First-principles data

r2SCAN gives an In atom (bonded to 6 O; 3.05 Å from the defect) at interstitial H (charge -1; as a hydroxyl; nearest metals Ga at 2.7 Å, In at 2.8 Å, In at 2.8 Å, Zn at 2.9 Å and In at 2.9 Å) in InGaZnO₄ in the amorphous phase (remark: such values missed their lab check, which had only other elements; a learned potential made the glass; it may ionize in a larger cell; metals trap two of the electrons, and in HSE06 such forms are almost never as stable as charge +1; the sign means little, as η is near 1) a quadrupole coupling constant C_Q of ¹¹⁵In of 164 MHz and an electric-field-gradient (EFG) asymmetry η of 0.96.